Computed values

pyrite platinum diphosphide
functional: GW (G₀W₀@r2SCAN)
calculated band-gap energy (incl. SOC): 1.49 eV

IrGaCa2O6 in P21/c, No. 14
functional: r2SCAN
calculated band-gap energy (incl. SOC): 0.29 eV

KPuAs2O8 in C2/m, No. 12
functional: r2SCAN
calculated band-gap energy (incl. SOC): 0.81 eV

ErTl3Br6 in C2, No. 5
functional: HSE06
remark: 4f levels left out
calculated band-gap energy (incl. SOC): 3.57 eV
calculated smallest direct gap including spin–orbit coupling (SOC): 3.75 eV

Al3AuY2 in Cm, No. 8
functional: r2SCAN
calculated band-gap energy (incl. SOC): 0.00 eV

Ba1.5Sr1.5GeO in Pnma, No. 62, random solid solution
functional: HSE06
calculated band-gap energy (incl. SOC): 0.58 eV
calculated bowing constant of the band gap: 0.23 eV

AlIrMg2Ba in P4/mmm, No. 123
functional: r2SCAN
calculated band-gap energy (incl. SOC): 0.00 eV

Np3ScK4S8 in R-3m, No. 166
functional: r2SCAN+rVV10
calculated band-gap energy (incl. SOC): 0.14 eV